monoclinic TaNbN [Cm] (ε_[100] = +0.8%, uniaxial) was studied in r²SCAN, where its computed band gap equals 0.00 eV.